* β-InSe [P6_3/mmc, #194]: PBEsol, with HSE06's band energies acoustic phonon contribution to electron resistivity (to the nearest 5%) 5 %, electron transport lifetime τ_tr 84 fs, electron mobility along the highest-mobility axis (full matrix elements) 1600 cm2/V·s, n-type Seebeck coefficient magnitude predicted by that model for 10¹⁸ carriers/cm³ 210 μV/K, n-type density-of-states effective mass from HSE06 bands 0.12 m0, μ_e ⊥ c 900 cm2/V·s
* ZrVO4 [I4_1/a, #88], (114)-oriented surface: r2SCAN meta-GGA E_surf 1.13 J/m2
* Y2CdPb3 [Cmmm, #65]: r2SCAN meta-GGA E_form -0.50 eV atom⁻¹
* Fe7Co2 [P-3m1, #164]: r2SCAN meta-GGA net magnetization 2.45 μ_B/atom